Computed values

| crystal | space group | case | functional | result |
|---|---|---|---|---|
| SrPdGe | P213 | - | DFT-PBE | formation energy -0.74 eV per atom |
| Ca$_{3}$AgOsO$_{6}$ | #167 | - | DFT-r2SCAN | volume 12.9 Å³ per atom |
| OsBe3 | Pmmn | no spin | DFT-PBE | calculated band gap 0.00 eV |
| perovskite MnVO$_{3}$ | - | - | DFT-r2SCAN | largest atomic moment 3.90 μB; magnetisation 0.00 T; lead of parallel spins over the best other order -1.1 meV per magnetic atom |